DFT results

r²SCAN run on Ac2ZrS5 (Pbam) finished: B0 = 74 GPa
r²SCAN+rVV10 run on PbSnMo2S6 (P1) finished: B0 = 45 GPa